Computed values

carbon substituting for oxygen together with added hydrogen near the amorphous SiO$_{2}$/amorphous InGaZnO$_{4}$ interface, 2.2 Å deep in a-InGaZnO$_{4}$, measured from interface 2 by DFT-r2SCAN (remark: one site in one model; one charge is only metastable; the glass itself may hold the carrier; the passivant doesn't stay bonded at the defect; includes a wider rearrangement of the stack; an unsure charge correction; the same calculation in HSE06 missed its lab check) -> thermodynamic transition level ε(+7/+5) relative to the valence band maximum of amorphous InGaZnO$_{4}$ 2.07 eV, thermodynamic transition level ε(+7/-1) relative to the valence band maximum of amorphous InGaZnO$_{4}$ 1.88 eV
Ga vacancy with added H near the interface of amorphous HfO$_{2}$ on amorphous InGaZnO$_{4}$, 1.0 Å deep in a-InGaZnO$_{4}$, measured from interface 1 by TASK (remark: one site in one model; a metastable level in HSE06; the glass itself may hold the carrier; includes a wider rearrangement of the stack; an unsure charge correction; the same calculation in HSE06 missed its lab check) -> thermodynamic transition level ε(+3/+2) relative to the valence band maximum of amorphous InGaZnO$_{4}$ 0.85 eV
N_O near the a-Al$_{2}$O$_{3}$/a-InGaZnO$_{4}$ interface, 0.6 Å from interface 2 in a-InGaZnO$_{4}$, coordinated by 1 Al, 1 Ga and 1 In by DFT-r2SCAN (remark: one site in one model; a metastable level in HSE06; the glass itself may hold the carrier; includes a wider rearrangement of the stack; not converged with the cell's size; an unsure charge correction; its depth differs with its charge; the same calculation in HSE06 missed its lab check) -> thermodynamic transition level ε(+5/+4) relative to the valence band maximum of amorphous InGaZnO$_{4}$ 0.99 eV